Calculated properties

| crystal | space group | case | method | remark | surface energy [J/m²] |
|---|---|---|---|---|---|
| Sr₂Ag₂Ge (strontium silver germanide) | C2/c | (0 1 0)-oriented surface, d_slab = 11.9 Å | PET-OMat-S (machine-learned potential) | - | 0.6 |
| Ag2CdSiSeTe3 | Cm | (010) surface, 13.1 Å film | HSE | - | 0.3 |
| Mg-Sc-Ir compound MgSc₆Ir₅ | Immm | (0 0 1)-oriented surface, d_slab = 6.9 Å | GGA-PBEsol | - | 1.9 |
| HfNi₂Te₃ (hafnium nickel telluride) | C2/m | (0 0 1)-oriented surface, d_slab = 21.3 Å | OFR2 | doubtful: it includes the strain energy of another functional's geometry | 0.5 |
| Nb-Fe compound Nb₂Fe | I4/mmm | (1 0 0)-oriented surface, d_slab = 6.2 Å | r²SCAN | - | 2.5 |
| YMoN3 | P21/m | (010) surface, 5.4 Å film | GGA-PBEsol | - | 1.4 |
| TiMnO₄ (titanium manganese oxide) | P2/c | (0 0 1)-oriented surface, d_slab = 4.9 Å | r²SCAN | not the ground state | 1.3 |
| Ba₂P (barium phosphide) | Fd3̄m | (0 0 1)-oriented surface, d_slab = 13.1 Å | HISS | doubtful: it includes the strain energy of another functional's geometry | 0.3 |
| LaIrCoO₆ (lanthanum iridium cobalt oxide) | P312 | (112̄0)-oriented surface, d_slab = 5.0 Å | GGA-PBEsol | doubtful | 1.2 |
| VMoTaO₆ (vanadium molybdenum tantalum oxide) | P4̄2₁m | (1 0 1)-oriented surface, d_slab = 8.3 Å | HSE12 | doubtful: it includes the strain energy of another functional's geometry | 1.6 |
| MgSnO₂ (magnesium tin oxide) | Ama2 | (0 1 0)-oriented surface, d_slab = 9.3 Å | r²SCAN | - | 0.9 |
| La3IrNi2Sn3 | P-62m | (10-10) surface, 6.4 Å film | MACE-MPA-0 (machine-learned potential) | - | 1.0 |